crystal & symmetry & case & theory & result \\
\hline
Cu4BiAs3S4 & Pm & +1.6% biaxial strain in the (001) plane & DFT-PBEsol & longest As bond length in the first coordination shell 2.568 Å; lattice strain perpendicular to the (001) planes -1.464 % \\
InGa3Al2P2As4 & P1 & +1% uniaxial strain along [100] & DFT-PBEsol & longest As bond length in the first coordination shell 2.606 Å; average lateral strain -0.247 % \\
Al3As2Sb & Imm2 & -2% biaxial strain in the (001) plane & DFT-PBEsol & longest As bond length in the first coordination shell 2.468 Å; lattice strain perpendicular to the (001) planes 1.991 % \\
Al4PAs2Sb & Pm & +2.4% uniaxial strain along [001] & DFT-PBEsol & longest As bond length in the first coordination shell 2.515 Å; average lateral strain -0.650 % \\
Ga2AlPAs2 & C2 & +1.5% biaxial strain in the (001) plane & DFT-PBEsol & longest As bond length in the first coordination shell 2.467 Å; lattice strain perpendicular to the (001) planes -1.430 % \\
NbMo3As4 & Pm & -0.5% biaxial strain in the (001) plane & DFT-PBEsol & longest As bond length in the first coordination shell 2.950 Å; lattice strain perpendicular to the (001) planes 0.496 % \\
BaGa2As2 & P21/c & at 1.5 GPa & DFT-PBEsol & longest As bond length in the first coordination shell 2.559 Å; volumetric strain -3.518 % \\
Ga4PAs3 & Pc & +3% biaxial strain in the (010) plane & DFT-PBEsol & longest As bond length in the first coordination shell 2.516 Å; lattice strain perpendicular to the (010) planes -1.408 % \\
In2GaAs2Sb & Imm2 & - & DFT-PBE & longest As bond length in the first coordination shell 2.687 Å \\
PbAs2S4 & Pnma & - & DFT-PBE & longest As bond length in the first coordination shell 2.761 Å \\
KAsO2 (potassium metaarsenite) & Pbcm & -1% biaxial strain in the (100) plane & DFT-PBEsol & longest As bond length in the first coordination shell 1.858 Å; lattice strain perpendicular to the (100) planes 0.447 % \\
ordered MnP0.5As0.5 & Pmn21 & +1.5% biaxial strain in the (001) plane & DFT-PBEsol & longest As bond length in the first coordination shell 2.797 Å; lattice strain perpendicular to the (001) planes -1.117 % \\
NaLiSn4As4 & P2/m & -1.6% biaxial strain in the (001) plane & DFT-r2SCAN & longest As bond length in the first coordination shell 3.004 Å; lattice strain perpendicular to the (001) planes 0.935 % \\
ordered GaAs0.25Sb0.75 & Amm2 & +0.5% uniaxial strain along [010] & DFT-PBE & longest As bond length in the first coordination shell 2.586 Å; average lateral strain -0.110 % \\
ordered AlP0.8As0.2 & Imm2 & - & DFT-PBEsol & longest As bond length in the first coordination shell 2.449 Å \\
ordered GaAs0.5Sb0.5 & Pmc21 & - & DFT-PBE & longest As bond length in the first coordination shell 2.530 Å \\
Ta2AsP & Imm2 & +2.25% uniaxial strain along [100] & DFT-PBE & longest As bond length in the first coordination shell 2.624 Å; average lateral strain -0.688 % \\
KBaFe4As4 & C2/m & +1.5% biaxial strain in the (100) plane & DFT-PBEsol & longest As bond length in the first coordination shell 2.307 Å; lattice strain perpendicular to the (100) planes -2.643 % \\
PtCuAsS2 & Cmc21 & -1.2% uniaxial strain along [010] & DFT-r2SCAN & longest As bond length in the first coordination shell 2.460 Å; average lateral strain 0.362 % \\
GaAl7As4Sb4 & Cm & +1.5% biaxial strain in the (100) plane & DFT-PBEsol & longest As bond length in the first coordination shell 2.532 Å; lattice strain perpendicular to the (100) planes -0.696 % \\
NbAs2 (niobium diarsenide) & C2/m & -0.5% uniaxial strain along [100] & DFT-PBEsol & longest As bond length in the first coordination shell 3.036 Å; average lateral strain 0.109 % \\
TaNbAsP & Imm2 & -2% biaxial strain in the (001) plane & DFT-PBE & longest As bond length in the first coordination shell 2.615 Å; lattice strain perpendicular to the (001) planes 2.091 % \\
Sn2AsI & Pmc21 & - & rev-vdW-DF2 & longest As bond length in the first coordination shell 2.790 Å \\
Cr2VAs2I2 & C2/m & -1% biaxial strain in the (001) plane & DFT-PBEsol & longest As bond length in the first coordination shell 2.484 Å; lattice strain perpendicular to the (001) planes 0.902 % \\